Simulation summary

Al4 Ni1 Ti1 (space group I2₁2₁2₁, no. 24) was studied in DFT-r2SCAN, where its volume per atom equals 15 Å3/atom.
Within DFT-r2SCAN, Co4 Ir4 W1 (space group Cm, no. 8) (remark: doubtful) is found to have a volume per atom of 13 Å3/atom.
Within DFT-PBEsol, Hf1 O5 W1 (space group Pm, no. 6) ((001) biaxial strain, ε = -1%) is found to have a volume per atom of 13 Å3/atom.
Cu4 Pt5 Rh1 (space group P4/mmm, no. 123) was studied in MACE-MPA-0 (machine-learned potential), where its volume per atom equals 14 Å3/atom.
O6 Sr3 W1 (space group Fm3̄m, no. 225) (3 GPa) was studied in DFT-r2SCAN, where its volume per atom equals 15 Å3/atom.
Cd1 Hg3 Te7 Zn3 (space group R3m, no. 160) ((0001) biaxial strain, ε = -1.2%) was studied in DFT-PBEsol, where its volume per atom equals 31 Å3/atom.
Within DFT-PBEsol, Ce1 Mg1 Zn1 (space group P6₃/mmc, no. 194) is found to have a volume per atom of 21 Å3/atom.
Within PET-MAD-S 1.6 (machine-learned potential), Fe1 Mn3 Ni3 (space group R3m, no. 160) (-1.6% strain applied along the [0001] axis) is found to have a volume per atom of 10 Å3/atom.